DFT results

With PBE0-D3(BJ)/SMD//B3LYP-D4, we obtain for the aqueous cleavage of the Al-N bond of Al(OH)2(H2O)-NHAl(OH)2(H2O) (a cluster model of AlN) by Cl⁻ (3 further explicit waters, etchant at 1 mol/L, a path on which the metal first binds the new group) (remark: this method missed its lab check; the change with temperature is unreliable; the metal has fewer neighbors than in many solids, so may react far more easily than its film; the metal may hold too few waters; ωB97M-V's barriers on metals are below measured ones; forms with a further bridge, which can be much lower, were left out) a common logarithm of the transition-state theory (TST) rate per bond per second in 1 molar etchant at 80 °C of 3.5.
Calculations on Si randomly substituted for Ir in IrSi (iridium monosilicide) (space group Pnma) (Ir-site fraction 12%, overall site fraction 6.0/100) with DFT (PBEsol) (remark: a cell changed shape, which a film might not allow) yield a minimum Ir–Ir nearest-neighbor distance of 2.72 angstrom, a d_min(Ir–Si) of 2.30 angstrom and a minimum Si–Si nearest-neighbor distance of 2.32 angstrom.
With r2SCAN + Landauer transport, we obtain for S impurity at the bcc Mo Σ9 (114)[1-10] symmetric tilt GB (interstitially segregated, 1.19 solute atoms per square nanometre) (remark: this method missed its lab check on pure metals' clean boundaries; may not be converged) a RA_doped − RA_clean of 0.121 fΩ m², a RA product of 1.01 fΩ m², an average reflection probability R of 55.4 % and an area-normalized Landauer conductance of 0.5480 ×10¹⁵ S/m².
With r2SCAN+rVV10, we obtain for a Cl atom (in Cl3Ti; bonded to Ti) of reacted TiCl4 (split into Cl3Ti (on O and Ru) and Cl (on Ru)) on (0001) face of ruthenium with 25% of its hcp hollows filled by oxygen in a 2×2 superstructure (adsorbed at an areal density of 0.99/nm²) (remark: other products may be lower) a chlorine–titanium bond length of 2.21 angstrom and a height h above the top non-H atom of the adsorbate-free slab of 3.6 angstrom.
With HSE06 ΔSCF on r2SCAN geometries, we obtain for a Ga atom (neighbours O at 1.81, 1.81, 1.87 and 1.88 Å; nearest metal Ga at 3.11 Å) in amorphous multicomponent oxide with In, Ga and Zn cations in a mole ratio of 4:1:1 (defect-free, melt-quenched sample 2) (remark: not checked against measurements; a learned potential made the glass) an EB(Ga 2p) − ⟨EB(Ga 2p, defect-free film)⟩ of -0.12 eV.
With ωB97M-V/C-PCM//B3LYP-D4, we obtain for the aqueous-phase scission of the Si-C linkage by OH⁻ in the SiF₃-CH₃ cluster representing an organosilicate low-κ dielectric (explicit solvation by 2 further H2O, 1 mol dm⁻³ etchant, by an associative mechanism) (remark: this method missed its lab check) a maximum Gibbs energy rise from the reactants or any minimum to a later transition state at 25 °C of 142.3 kJ/mol and a common logarithm of the transition-state theory (TST) rate per bond per second in 1 molar etchant at 25 °C of -12.1.
Calculations on an In atom (bonded to 5 O; 2.57 Å from the defect) at an O vacancy holding two H (charge +2; as one H on metal and a hydroxyl; the missing O was bonded to 3 In; nearest metals In at 2.0 Å, In at 2.2 Å, In at 2.2 Å, Ga at 3.0 Å and Zn at 3.1 Å) in amorphous multicomponent oxide with In, Ga and Zn cations in a mole ratio of 4:2:3 with LAK on r2SCAN geometries (remark: such values missed their lab check, which had only other elements; a learned potential made the glass) yield a ¹¹⁵In quadrupolar coupling constant C_Q of -225 MHz.
With detailed balance with unit sticking on optB88-vdW//rev-vdW-DF2, we obtain for BH₂OC(CF₃)(CHC(CF₃)(O))* on Ir(111) (remark: the same calculation in rev-vdW-DF2 missed its lab check on binding energies; a bond is so stretched that an adsorbate may be little more than its pieces; some starts fell apart, so it may be short-lived) a base-10 logarithm of the desorption rate constant in s⁻¹ at 200 °C of -1.7, a base-10 logarithm of the desorption rate constant in s⁻¹ at 300 °C of 1.9 and a base-10 logarithm of the desorption rate constant in s⁻¹ at 400 °C of 4.4.